Computed values

* KYS2 in R-3m, +2% biaxial strain in the (11-20) plane: LDA (remark: without LO-TO splitting) top zone-centre optical mode 270 cm-1
* Cs2Se3Ti in Cmcm, No. 63, -2% (010) biaxial strain: PET-MAD-S 1.6 (machine-learned potential) (remark: without LO-TO splitting) top zone-centre optical mode 347 cm-1
* MnO3Sr2 in Immm, No. 71: PBEsol (remark: without LO-TO splitting) top zone-centre optical mode 538 cm-1
* KLaS2 in R-3m, -3% uniaxial strain along [1-100]: PBEsol (remark: without LO-TO splitting) top zone-centre optical mode 244 cm-1